Q: What does GGA-PBEsol give for W3Cu [Pm-3m]?
A: The E_f is 0.29 eV/atom.

Q: What does r²SCAN give for calcium tungstate (CaWO4) [#88] (remark: doubtful: it includes the strain energy of another functional's geometry)?
A: The E_f is -2.87 eV/atom.
In experiments on CaWO4 (I41/a), the formation enthalpy is -1645.2 kJ/mol (single crystal, 298 K).

Q: What does GGA-PBE give for ordered W0.5Mo0.5Ge0.5Si1.5 [#99]?
A: The E_f is -0.31 eV/atom.

Q: What does SCAN give for NaNGeO [R3m]?
A: The E_f is -0.29 eV/atom.

Task: estimate the LAK result for Mg6BiSb3 [Cm] (remark: doubtful: it includes the strain energy of another functional's geometry).
Answer: E_f -0.25 eV/atom

Task: estimate the GGA-PBE result for Al3Ag [#123].
Answer: E_f -0.01 eV/atom

Q: What does PET-OMAD-S (machine-learned potential) give for Ti2AlB6 [R-3m]?
A: The E_f is -0.75 eV/atom.

Task: estimate the PBEsol+D3 result for Cs2AuSbCl6 [#225] (remark: doubtful: it includes the strain energy of another functional's geometry).
Answer: E_f -1.34 eV/atom

Task: estimate the DFT-LDA result for barium nitride hydride (Ba2NH) [#166].
Answer: E_f -0.75 eV/atom

Task: estimate the r²SCAN result for NaNSiO [R3m] (remark: doubtful).
Answer: E_f -0.69 eV/atom

Task: estimate the WC result for titanium disulfide (TiS2) [#141].
Answer: E_f -1.36 eV/atom
In the lab, TiS2 (α, P-3m1) shows a formation enthalpy of -97.3 kcal/mol (298 K).

Q: What does r²SCAN give for Ni2AgSi [#225]?
A: The E_f is -0.04 eV/atom.

Task: estimate the GGA-PBEsol result for Mo3Ag [Pm-3n].
Answer: E_f 0.37 eV/atom

Task: estimate the GGA-PBEsol result for MoTiGe2Si2 [#22].
Answer: E_f -0.46 eV/atom

Task: estimate the r²SCAN result for IrRhAl2 [#156].
Answer: E_f -0.37 eV/atom

Task: estimate the r²SCAN result for WMoCSi [#156].
Answer: E_f -0.04 eV/atom

Q: What does DFT-LDA give for RbScS2 [R-3m]?
A: The E_f is -1.91 eV/atom.

Q: What does PET-OMAD-S (machine-learned potential) give for TaNbMoP3 [#174]?
A: The E_f is -0.96 eV/atom.

Task: estimate the PET-OMat-S (machine-learned potential) result for Mo3Cu [#221].
Answer: E_f 0.19 eV/atom

Q: What does BLYP give for TaMoCN [#156]?
A: The E_f is -0.40 eV/atom.

Task: estimate the PET-OMAD-S (machine-learned potential) result for Hf2ZrC3 [#139].
Answer: E_f -0.98 eV/atom

Task: estimate the r²SCAN result for CuAl2-type Ta2Ni [#140].
Answer: E_f -0.25 eV/atom

Q: What does PET-OMat-S (machine-learned potential) give for TiNbAl2 [#139]?
A: The E_f is -0.39 eV/atom.

Q: What does GGA-PBEsol give for RuO2 [P42/mnm]?
A: The E_f is -1.11 eV/atom.
In the lab, RuO2 (P42/mnm) shows a formation enthalpy of -72 kcal/mol (298 K).

Q: What does GGA-PBE give for lanthanum nickel borocarbide (LaNi2B2C) [#139]?
A: The E_f is -0.44 eV/atom.

Q: What does GGA-PBEsol give for ordered Hf0.5Ti0.5C [#129]?
A: The E_f is -0.91 eV/atom.

Q: What does GGA-PBE give for niobium indium carbide MAX phase?
A: The E_f is -0.50 eV/atom.

Q: What does PET-MAD-S 1.6 (machine-learned potential) give for Al4P3N [#160]?
A: The E_f is -0.70 eV/atom.

Task: estimate the DFT-LDA result for NbIr [#123].
Answer: E_f -0.53 eV/atom

Q: What does GGA-PBE give for B3NP2 [#44] (remark: doubtful: it includes the strain energy of another functional's geometry)?
A: The E_f is -0.38 eV/atom.

Task: estimate the GGA-PBE result for ScAl2N3 [#119].
Answer: E_f -1.44 eV/atom

Q: What does PET-OMat-S (machine-learned potential) give for GaB3P4 [P-43m]?
A: The E_f is -0.21 eV/atom.